[DFT (LDA)] MgAg2SiS4 (100) surface (space group I-42m), 13.7 Å film: calculated Eg (direct) = 1.210 eV
[DFT (PBEsol)] FeGa (space group R-3m), Ge substituting for Ga (site 1 of 3), 1 in 13: lattice parameter a = 12.23 angstrom, lattice constant c = 7.562 angstrom, mean distance between the dopant and its 12 nearest neighbours = 2.497 angstrom, relative variation of the volume per atom = -0.227 %
[HISS] Ti4CrCN4 (space group R-3m): largest on-site spin moment = 2.524 μB
[hybrid DFT (HSE06)] TaNbCo (110) surface (space group Fmmm), 6.4 Å film: calculated band-gap energy = 0.00 eV
[DFT (r2SCAN)] PbF3 (space group Fm-3m), (001) surface, 4.5 Å film: calculated band-gap energy = 3.45 eV
[DFT (r2SCAN)] Sn2CdTeS2 (space group Cmcm): mean Te–neighbor distance (6 nearest neighbors) = 3.060 angstrom
[PET-OMat-S (machine-learned potential)] Y2Al (001) surface (space group Pnma), 4.7 Å film: surface energy γ = 1.14 J m-2
[DFT (r2SCAN)] CoSBr (space group C2/m), sheet, 1 layer: ionization energy = 6.00 eV
[r²SCAN+rVV10] Mo2AsS2 (space group P21/m), (010) surface, 6.3 Å film: mean density of states in a window of roughly ±0.2 eV centred on EF = 0.483 states/eV per atom
[DFT (r2SCAN)] ordered Ba1.5Sr0.5Cu2O3 (space group P1) (remark: doubtful): direction-averaged hole mass mh (harmonic mean) = 4.561 m_0
[DFT (PBEsol)] dizinc titanate (space group P4_322), Mo dopant on a Ti site, 1 in 4 (remark: doubtful: two programs disagree under PBEsol): largest on-site spin moment = 1.374 μB
[r²SCAN+D3(BJ)] Ga4Al4Te3Se5 (space group P3m1): lattice parameter a = 3.874 angstrom, lattice constant c = 33.16 angstrom
[r²SCAN+SOC] SnGe8C (space group Cm): mean density of states in a window of roughly ±0.4 eV centred on EF = 0.077 states/eV per atom
[PET-MAD-S 1.6 (machine-learned potential)] La3RhPt2Sn3 (space group P-62m): formation enthalpy = -1.12 eV atom⁻¹
[DFT (PBEsol)] Rh2Ni (space group Pmmn): mean density of states in a window of roughly ±0.2 eV centred on EF = 1.602 states/eV per atom, degree of spin polarisation around EF = -7.22 %, Hill shear modulus = 128.1 GPa, E_Hill = 331.3 GPa, largest on-site spin moment = 0.471 μB, Poisson's ratio (Hill) = 0.293
[hybrid DFT (HSE06)] Pb3Sn3Se2Te4 (space group Cm), In dopant on a Pb site (site 1 of 3), 1 in 9: calculated max. energy gap near EF = 0.432 eV, calculated E_gap (HOMO-LUMO) = 0.000 eV
[HLE16] Mg4CdTe5 (space group R3m), (11-20) surface, 4.6 Å film: ionization energy = 7.11 eV
[HSE12] FeBi2 (space group I4/mcm), (101) surface, 4.4 Å film: vacuum work function = 3.86 eV
[DFT (r2SCAN)] YScZn6 (space group P4/mmm), neutral Zn vacancy (next to 2 Sc, 4 Y and 8 Zn), 32-atom cell: mean outward displacement of first-shell atoms from the defect site = -0.018 angstrom, maximum host-atom displacement = 0.111 angstrom
[hybrid DFT (HSE06)] K4BeP2 (11-20) surface (space group R-3m), 13.8 Å film: surface energy γ = 0.34 J m-2
[DFT (PBEsol)] Ru2Ni3AlSi4 (space group Cmmm): mean density of states in a window of roughly ±0.4 eV centred on EF = 0.332 states/eV per atom, Hill shear modulus = 70.58 GPa, E_Hill = 191.7 GPa, frequency of the highest optical mode at Γ in the computed cell = 373.4 cm-1, Poisson's ratio (Hill) = 0.358, vL (polycrystal) = 6.575 km s⁻¹
[PBEsol+DMFT] KCrS2 (space group P-3m1), (11-20) surface, 5.4 Å film: calculated band-gap energy = 0.00 eV
[DD-RSH-CAM] chalcopyrite silver aluminum diselenide, Re dopant on an Al site, 1 in 8: calculated E_gap (HOMO-LUMO) = 1.738 eV
[hybrid DFT (HSE06)] SrLaAgSe3 (space group P21/m), (100) surface, 15.3 Å film: EA = 3.75 eV
[DFT (PBEsol)] Y4Ru2Ag (space group R-3m), (0001) surface, 7.7 Å film: mean density of states in a window of roughly ±0.2 eV centred on EF = 0.567 states/eV per atom
[r²SCAN+SOC] Mg2Pd3Cu3 (space group Pmmm): mean density of states in a window of roughly ±0.4 eV centred on EF = 0.239 states/eV per atom
[hybrid DFT (HSE06)] CsPdTe (space group C2/m): mean density of states in a window of roughly ±0.4 eV centred on EF = 0.263 states/eV per atom
[r²SCAN+rVV10] WMoSeTe3 (space group Pmn21): average volume per atom = 24.5 A^3/atom
[DFT (PBEsol)] ScCu4ZnAl2 (space group P4/mmm), neutral Cu vacancy defect, 32-atom cell, from the pure elements: formation energy E_f = 0.51 eV
[DFT (PBEsol)] CaLaSe2 (space group P4/mmm), K dopant on a La site, 25% K: mean density of states in a window of roughly ±0.4 eV centred on EF = 0.286 states/eV per atom
[rVV10] platinum ditelluride (space group P6_3mc), sheet, 3 layers: cleavage energy = 0.57 J m-2
[r²SCAN+SOC] tristrontium diarsenide (space group Immm) (remark: doubtful: it includes the strain energy of another functional's geometry): formation enthalpy = -1.25 eV atom⁻¹; vs lab value: Sr3As2 (phase not stated): formation enthalpy -147.3 kcal/mol (298 K)